Q: What does r²SCAN give for nonacobalt octasulfide (Fm-3m, no. 225)?
A: The plasma frequency ωp is 2.09 eV, the rms Fermi velocity ⟨v_F²⟩^(1/2) is 2.83 ×10⁵ m/s and the product of resistivity and mean free path is 32.7 ×10⁻¹⁶ Ω m².